First-principles data

Formula & Space group & Method & Remark & ΔH$_{f}$ [eV atom⁻¹] \\
\hline
Gd$_{3}$SnO & Pm$\bar{3}$m & GGA-PBEsol & - & -1.60 \\
Nb$_{3}$P$_{2}$ & P4/mbm & LDA & doubtful: it includes the strain energy of another functional's geometry & -0.86 \\
Mo2SnC & R3m & vdW-DF3-opt2 & doubtful: it includes the strain energy of another functional's geometry & 0.00 \\
beta-CeZnPO & - & MACE-MPA-0 (machine-learned potential) & - & -1.90 \\
Cu2AgAsSeS3 & Cm & mBEEF & doubtful: it includes the strain energy of another functional's geometry & -0.17 \\
Zr$_{3}$Ga & Pm$\bar{3}$m & GGA-PBEsol & - & -0.38 \\
WRu$_{3}$FeSi$_{5}$ & P4mm & MACE-MPA-0 (machine-learned potential) & - & -0.43 \\
ZrW2TiC4 & C2/m & r²SCAN & - & -0.53 \\
Ba2Pt6Si & C2/m & GGA-PBEsol & - & -0.58 \\
Hg3SnSeTe3 & R3m & MACE-MPA-0 (machine-learned potential) & - & -0.14 \\
Ta$_{2}$NbW$_{2}$Mo$_{4}$ & C2/m & GGA-PBEsol & - & -0.13 \\
NiB$_{4}$ & R$\bar{3}$m & GGA-PBEsol & - & -0.06 \\
V$_{2}$FeNi$_{3}$ & P4/mmm & r²SCAN & doubtful: it includes the strain energy of another functional's geometry & -0.14 \\
Sn$_{3}$V$_{3}$C$_{4}$Ge$_{2}$ & Pmm2 & SevenNet-0 (machine-learned potential) & - & 0.41 \\
Sr$_{2}$Ir & C2/m & LDA & - & -0.15 \\
Sn2Ge5Se7 & R-3m & GGA-PBEsol & - & -0.29 \\